| crystal | symmetry | case | functional | remark | result |
|---|---|---|---|---|---|
| Ba2SrHf2TiO9 | Cmmm | - | MACE-MPA-0 (machine-learned potential) | - | θ_D^el 504.7 K |
| SnGeO4 | Pmmm, orthorhombic | - | SevenNet-0+D3(BJ) (machine-learned potential) | - | V/N 11 Å³ per atom |
| MgZn3S4 | P3m1 | (11-20) surface, 7.7 Å film | PBEsol | - | average nearest-neighbour interatomic distance 2.284 Å; film thickness (nucleus to nucleus) 6.330 Å; shortest interatomic distance 2.237 Å |
| paratellurite (TeO2) | - | (001) surface, 7.4 Å slab | PBEsol | - | CBM depth below vacuum 2.8 eV |
| copper tin oxide (CuSnO2) | P4mm, tetragonal | 2D sheet, 2-layer slab | PBE+D3(BJ) | doubtful: the k-mesh, or the interpolation on it, may be too coarse | workfunction 5.1 eV |
| tin silicide (SnSi5) | P3m1, trigonal | (11-20) surface, film thickness: 6.0 Å, termination: H | r²SCAN | - | VBM depth below vacuum 5.0 eV |
| ε-Fe2N-type W2C | - | P substitutional on C (PC) (site 2 of 2), 1 in every 9 substituted | PET-OMAD-S (machine-learned potential) | - | substitution energy 1.9 eV |
| karrooite (Ti2MgO5) | - | (001) surface, 15.0 Å slab | PBEsol | - | average nearest-neighbour interatomic distance 1.856 Å; film thickness (nucleus to nucleus) 13.96 Å; shortest interatomic distance 1.676 Å |
| hafnium zirconium tantalum selenide (HfZrTaSe6) | - | neutral Se vacancy (VSe) (next to 2 Hf and 1 Ta) in a sheet, simulation box of 27 atoms | r²SCAN | - | density of states within about 0.4 eV of the Fermi energy 0.421 states/eV per atom |
| AlInNSb | R3m, rhombohedral | neutral N vacancy (VN), simulation box of 28 atoms | LDA | doubtful | density of states within about 0.4 eV of the Fermi energy 0.218 states/eV per atom |
| hafnium oxide (HfO2) | - | thin (001)-oriented layer, thickness ≈ 10 Å | PBEsol | - | VBM depth below vacuum 5.9 eV |
| yttrium scandium aluminum nitride (YScAlN3) | C2/m, monoclinic | (100) surface, 9.6 Å slab | LDA | - | VBM depth below vacuum 3.5 eV |